* metal-ferroelectric-metal stack of (001)-oriented Pca2_1 Hf$_{0.5}$Zr$_{0.5}$O$_2$ and Si-terminated CoSi$_2$(001) at zero bias, 8 cation planes thick, ordered alloy, fluorite-type CoSi2 strained to fit the film, abrupt single-domain model, polarization counted from cubic fluorite, with 1/2 O removed and 1/2 N added for each outermost cation at its top interface, polarized away from the top interface, planes counted from the interface that the polarization points away from: r2SCAN+rVV10 (remark: not checked against measurements; the electrode is strained by up to 5.1%) out-of-plane polar cation-anion offset in cation plane 2 0.29 Å, out-of-plane polar cation-anion offset in cation plane 3 0.29 Å, out-of-plane polar cation-anion offset in cation plane 4 0.29 Å, out-of-plane polar cation-anion offset in cation plane 5 0.29 Å, out-of-plane polar cation-anion offset in cation plane 6 0.30 Å, out-of-plane polar cation-anion offset in cation plane 7 0.28 Å
* short-circuited TiN(111)/Hf$_{0.5}$Zr$_{0.5}$O$_2$(001)/TiN(111) capacitor with a polar Pca2_1 film and Ti-terminated electrodes, 8 cation planes thick, ordered alloy, rock-salt TiN strained to fit the film, abrupt single-domain model, polarization counted from cubic fluorite, with Zr in place of all the outermost cations at its top interface, polarized away from the top interface, planes counted from the interface that the polarization points away from: r2SCAN+rVV10 (remark: not checked against measurements; the film became distorted at an interface) out-of-plane polar cation-anion offset in cation plane 2 0.25 Å, out-of-plane polar cation-anion offset in cation plane 3 0.26 Å, out-of-plane polar cation-anion offset in cation plane 4 0.26 Å, out-of-plane polar cation-anion offset in cation plane 5 0.26 Å, out-of-plane polar cation-anion offset in cation plane 6 0.26 Å, out-of-plane polar cation-anion offset in cation plane 7 0.17 Å
* shorted capacitor of polar (Pca21) Hf0.5Zr0.5O2 (001) on Ti-ended TiN(111) and under Ir(111), 8 cation planes thick, ordered alloy, rock-salt TiN and fcc Ir strained to fit the film, abrupt single-domain model, polarization counted from cubic fluorite, polarized away from the top interface, planes counted from the interface that the polarization points away from: r2SCAN+rVV10 (remark: not checked against measurements; the top electrode is strained by up to 6.9%; the film became distorted at an interface) out-of-plane polar cation-anion offset in cation plane 2 0.19 Å, out-of-plane polar cation-anion offset in cation plane 3 0.21 Å, out-of-plane polar cation-anion offset in cation plane 4 0.20 Å, out-of-plane polar cation-anion offset in cation plane 5 0.20 Å, out-of-plane polar cation-anion offset in cation plane 6 0.20 Å, out-of-plane polar cation-anion offset in cation plane 7 0.12 Å
* a shorted capacitor of polar (Pca21) Hf0.5Zr0.5O2 (111) between Pt(111) electrodes, 6 cation planes thick, ordered alloy, fcc Pt strained to fit the film, abrupt single-domain model, polarization counted from cubic fluorite, with 1 O removed for each outermost cation at its top interface, polarized away from the top interface, planes counted from the interface that the polarization points away from: r2SCAN+rVV10 (remark: not checked against measurements) out-of-plane polar cation-anion offset in cation plane 2 0.19 Å, out-of-plane polar cation-anion offset in cation plane 3 0.20 Å, out-of-plane polar cation-anion offset in cation plane 4 0.21 Å, out-of-plane polar cation-anion offset in cation plane 5 0.21 Å, out-of-plane polar cation-anion offset in cation plane 6 0.27 Å